DFT results

perovskite SrTiO3 with 1 Nb for Ti and 1 N for O in 4 formula units, lowest arrangement found, stress-free, space group P4, pseudocubic axes a ≤ b ≤ c by PBEsol on r²SCAN+rVV10 geometries (remark: not checked against measurements) -> mean Born effective charge of N along a -2.15 e, mean Born effective charge of N along b -2.15 e, mean Born effective charge of N along c -5.99 e
nitrogen-doped TiO<sub>2</sub> (anatase) with oxygen vacancies (O sites per 8 f.u.: 2 substituted, 1 empty), lowest arrangement found, stress-free, space group C2/m, the ideal anatase cell's axes a ≤ b by PBEsol on r²SCAN+rVV10 geometries (remark: not checked against measurements) -> mean Born effective charge of N along a -0.83 e, mean Born effective charge of N along b -5.53 e, mean Born effective charge of N along c -3.37 e
CaTiO<sub>3</sub>-based perovskite alloy with 1 Ta on the Ti sublattice and 1 N on the O sublattice per 8 formula units, lowest arrangement found, stress-free, space group P1, pseudocubic axes a ≤ b ≤ c by PBEsol on r²SCAN+rVV10 geometries (remark: not checked against measurements) -> mean Born effective charge of N along a -2.16 e, mean Born effective charge of N along b -2.20 e, mean Born effective charge of N along c -7.12 e